compound	space group	case	theory	remark	result
Mn₂P₂As₃Br₂Cl	Cm, #8	-	rev-vdW-DF2	-	density 4.446 g/cm³; mean distance to the nearest neighbour 2.453 Å; lattice constant a 6.812 Å; lattice constant b 11.64 Å; lattice constant c 5.573 Å; β of the conventional cell 90.24 °
CrVO4-type FeVO₄	-	Sn substitutional on vanadium (Sn_V), 1-in-6 replacement	vdW-DF-cx	not the ground state	net spin moment of the cell 27 μB; largest spin moment on one atom 3.950 μB